Simulation summary

With r2SCAN+rVV10, we obtain for La5ZrIn2 (P4/mmm) a formation energy of -0.33 eV per atom.
Calculations on hexagonal Mo₂GaAlB₄ (P6̄m2) with r2SCAN yield a formation energy of -0.18 eV per atom.
With r2SCAN, we obtain for tetragonal Rb₃PdF₅ (P4bm) a formation energy of -2.48 eV per atom.
With r2SCAN+rVV10, we obtain for rhombohedral CdGa₄Bi₄S (R3m) a formation energy of -0.14 eV per atom.
With HSE06, we obtain for rhombohedral NaBa₃SbO₆ (R3̄c) a formation energy of -2.33 eV per atom.
With r2SCAN+rVV10, we obtain for rhombohedral (H₃O)Cl (R3m) a formation energy of -0.97 eV per atom.
Calculations on orthorhombic Zr₃Ru₂Pd (Cmmm) with PBE yield a formation energy of -0.61 eV per atom.
Calculations on triclinic SnWO₃F₂ (P1) with r2SCAN yield a formation energy of -2.31 eV per atom.